Ag8Fe (I4/mmm) by HSE12 (remark: not the ground state; doubtful) => volume per atom 17.5 A^3/atom
Rb2FeF5 (P4/mmm, #123) by DFT-LDA => magnetization M 0.00 Bohr magnetons per atom
In4Al2NAs5 (P3m1), -3% biaxial strain in the (0001) plane, other dimensions held by DFT (PBEsol) => energy difference ΔE with respect to the unstrained lattice 22.08 meV atom⁻¹, mean in-plane stress σ∥ (positive = tensile) -5.119 GPa
BaPdAs (P-6m2, #187) by hybrid DFT (HSE06) => theoretical bandgap 0.00 eV